Simulation summary

At the r²SCAN level, the (100) surface of ZrPt2Si2 [P4/nmm] (7.8 Å film) shows a density of states within about 0.2 eV of the Fermi energy of 0.415 states/eV per atom.
At the GGA-PBEsol level, a neutral W vacancy in TiNbWRu [Pmmm] (32-atom cell) shows a density of states within about 0.4 eV of the Fermi energy of 0.668 states/eV per atom.
At the r²SCAN level, IrNiCuAl [F-43m] shows a cell volume per atom of 12.3 A^3/atom.
At the SevenNet-0 (machine-learned potential) level, Ti2Nb3N5 [I4/mmm] shows a softest optical mode frequency at q = 0 (negative if unstable) of 66.14 cm⁻¹.
At the r²SCAN level, Zn replacing Sn (Zn_Sn) in AuIn3SnSb [Pmm2] (1 in 4) shows a density of states within about 0.4 eV of the Fermi energy of 0.403 states/eV per atom.
At the r²SCAN level, the (100) face of DyRuAsO [P4/nmm] (4.0 Å film) shows a surface energy per unit area of 1.40 J m⁻².
According to GGA-PBEsol, Sn3Si2 [Imma] has a cell volume per atom of 28.2 A^3/atom.
According to GGA-PBEsol, epsilon-Au3In has a calculated band gap of 0.00 eV.
At the GGA-PBEsol level, W replacing Hf (W_Hf) in Hf2MoPt [P4/mmm] (1 in 16) shows a density of states within about 0.4 eV of the Fermi energy of 0.635 states/eV per atom.
According to HSE06, As substituting for Si in Sc2SiTe [R-3m] (1 in 7) has an energy of substitution of -2.03 eV.
According to LDA, CsRb2BiF6 [R3] has a calculated width of the largest electronic gap close to E_F of 4.694 eV and a calculated HOMO-LUMO energy gap ΔE_HL of 4.694 eV.
At the r²SCAN level, the (100) face of In6PSb5 [C2] (20.4 Å film) shows an average nearest-neighbor distance of 2.723 angstrom, a z_max − z_min of the slab's atomic positions of 18.83 angstrom and a separation of the closest pair of atoms of 2.546 angstrom.
According to BLYP, a neutral O interstitial in V3P [Pm-3n] (32-atom cell, V-rich) (remark: doubtful: it includes the strain energy of another functional's geometry) has a formation enthalpy of 0.27 eV.
According to GGA-PBEsol, the (110) face of HfCrFeAl [F-43m] (8.6 Å film) has a surface energy per unit area of 2.47 J m⁻².
According to HSE06, a film, in (10-10) orientation, of Ca2Pd4InSn (about 8 Å thick, with Eu for the outermost Ca) has a calculated band gap of 0.00 eV.
At the PET-OMAD-S (machine-learned potential) level, Ti3Pd4 [I4/mmm] (remark: doubtful: the cell is unstable against strain in DFT) shows a C44 of 79.25 GPa and a Poisson's ratio (Voigt–Reuss–Hill average) of 0.356.
At the HSE06 level, Pb replacing Ga (Pb_Ga) in ordered CaGa0.5Al0.5 [Cmcm] (1 in 8) shows a density of states within about 0.4 eV of the Fermi energy of 0.468 states/eV per atom.
According to HSE06, the (100) surface of YNiP2 [I-4m2] (3.8 Å film) has a calculated band gap of 0.00 eV.
According to r²SCAN, ordered W0.25Mo0.75C [Pmn2_1] has an E_f of -0.22 eV/atom.
At the HSE06 level, a neutral Ir monovacancy (V_Ir) in Ir2Al3 [P-3m1] (45-atom cell, Al-rich) (remark: doubtful: it includes the strain energy of another functional's geometry) shows a formation enthalpy of -0.75 eV.
According to MS0, RhMnSe4 [P2/m] (remark: doubtful: it includes the strain energy of another functional's geometry) has an E_f of -0.49 eV/atom.
According to r²SCAN+SOC, MoNiSi [Pnma] has a density of states within about 0.4 eV of the Fermi energy of 0.670 states/eV per atom.
According to r²SCAN+rVV10, Au4Ag3CdIn [Cm] has a density of states within about 0.4 eV of the Fermi energy of 0.289 states/eV per atom.
According to SevenNet-0 (machine-learned potential), a neutral S-on-Te antisite (S_Te) (site 4 of 4) in a sheet of Ga6Te4SeS (60-atom cell, from the pure elements) has a formation enthalpy of -0.44 eV.